r2SCAN meta-GGA predicts that Cd₁₃Cs (Fm3̄c) has a modulus of rigidity of 30.4 GPa, a Young's modulus of 75.2 GPa, a Poisson's ratio (μ) of 0.24, a crystallographic density Dx of 7.82 g cm⁻³, a K of 47.9 GPa and an A^U of 0.09.
r2SCAN meta-GGA predicts that Au₂AgY (Pmmn) has a modulus of rigidity of 19.2 GPa, a Young's modulus of 54.1 GPa, a Poisson's ratio (μ) of 0.41, a crystallographic density Dx of 12.3 g cm⁻³, a K of 99.0 GPa and an A^U of 4.7.